## Y-Fe-Hg compound Y3Fe2Hg (P4/mmm)
DFT (LDA) results
remark: not the ground state; doubtful: it includes the strain energy of another functional's geometry
formation energy per atom: -0.11 eV atom⁻¹

## Ta-Nb-Au compound TaNb2Au6 (R-3m)
DFT-r2SCAN results
formation energy per atom: -0.13 eV atom⁻¹

## ZnIn2SiN4 (I-42m)
WC results
remark: doubtful: it includes the strain energy of another functional's geometry
formation energy per atom: -0.37 eV atom⁻¹

## Mg5ZnS3Se3 (R3)
AM05 results
formation energy per atom: -1.15 eV atom⁻¹